Calculations on a Zn atom (with a share of the trapped electrons; neighbours O at 1.97, 2.04 and 2.12 Å; nearest metal Ga at 2.55 Å; 1.8 Å from the defect) at an O vacancy (charge 0; the missing O was bonded to 2 Ga and 2 Zn; nearest metals Ga at 1.5 Å, Zn at 1.8 Å, Zn at 1.9 Å, Ga at 2.4 Å and Zn at 3.5 Å) in amorphous InGaZnO4 (cooled at 3 K/ps) with r²SCAN (remark: such values missed their lab check; a learned potential made the glass) yield a quadrupole coupling C_Q of ⁶⁷Zn of 20.9 MHz and a field-gradient asymmetry η of 0.66.